| Compound | Space group | System | Functional | Remark | Result |
|---|---|---|---|---|---|
| Sn4SiCGe4 | P1 | -1% biaxial strain in the (001) plane | optPBE-vdW | - | energy relative to the unstrained structure 1.945 meV per atom; mean in-plane stress (negative in compression) -1.190 GPa |
| Ru5W2 | R-3m | +2.4% biaxial strain in the (0001) plane | PET-OMat-S (machine-learned potential) | - | energy relative to the unstrained structure 26.81 meV per atom; mean in-plane stress (negative in compression) 11.70 GPa |
| Al8N2P4SbAs | Fmm2 | +4.5% uniaxial strain along [001], other dimensions held | DFT (r2SCAN) | doubtful | energy relative to the unstrained structure 14.28 meV per atom |
| CrTiHf2N4 | Pmm2 | -1.6% biaxial strain in the (100) plane | SevenNet-l3i5 (machine-learned potential) | - | energy relative to the unstrained structure 6.394 meV per atom; mean in-plane stress (negative in compression) -6.124 GPa |
| InPd5Zr4 | P4/mmm | -1% uniaxial strain along [110] | MACE-MPA-0 (machine-learned potential) | - | energy relative to the unstrained structure 0.362 meV per atom; uniaxial tensile stress (negative in compression) -0.597 GPa |
| copper selenophosphate | Pmn21 | -3% biaxial strain in the (001) plane | DFT (PBEsol) | - | energy relative to the unstrained structure 16.62 meV per atom; mean in-plane stress (negative in compression) -4.412 GPa |
| CdZnFr2As2 | P-6m2 | +0.5% biaxial strain in the (0001) plane | SG4 | - | energy relative to the unstrained structure 0.399 meV per atom; mean in-plane stress (negative in compression) 0.486 GPa |
| Cd6S2SeTe3 | Cm | +2% biaxial strain in the (001) plane | PET-OMAD-S+D3(BJ) (machine-learned potential) | - | energy relative to the unstrained structure 3.765 meV per atom; mean in-plane stress (negative in compression) 1.038 GPa |